First-principles data

- CaCu2Al (space group R-3m), neutral Cu interstitial, 32-atom cell: r²SCAN+D3(BJ)-ATM density of states N(E) averaged over approximately E_F ± 0.4 eV 0.406 states/eV per atom